r²SCAN+rVV10 gives a neutral Li vacancy (site 2 of 3) in Li5CuO4 [C2/m] (40-atom cell, from the pure elements) a defect formation energy of 4.19 eV. r2SCAN meta-GGA predicts that a Hf$_{Pd}$ center in trigonal In$_{3}$Pd$_{2}$ [P$\bar{3}$m1, No. 164] (1 out of 12) has a lattice constant a of 4.605 Å, a lattice constant c of 5.571 Å, a mean distance from the doped site to its 11 nearest neighbours of 2.949 Å and a change in volume per atom of 2.542 %. HSE06 hybrid DFT gives the (110) surface of V2MoCr [Fm-3m] (6.3 Å film) a calculated band gap of 0.00 eV. r2SCAN meta-GGA gives orthorhombic S$_{3}$Se$_{2}$Zn$_{5}$ [Immm, No. 71] a density of states within about 0.4 eV of the Fermi level of 0.175 states/eV per atom. MS1 predicts that orthorhombic Bi$_{2}$GaHf$_{4}$Zr$_{2}$ [Amm2, No. 38] (remark: doubtful: the cell isn't fully relaxed) has an energy of formation of -0.44 eV per atom. DFT (PBEsol) predicts that RbTl2TaSe4 [I-42m] has a median energy of the optical transitions of 4.174 eV. MACE-MPA-0 (machine-learned potential) predicts that CuAuAg3 [C2/c] has a bulk modulus of 97 GPa. r²SCAN+rVV10 predicts that a Pb$_{Mo}$ center in tetragonal Mo$_{2}$NbTi [P4/mmm, No. 123] (1 out of 16) (remark: doubtful) has a substitution energy of 0.04 eV.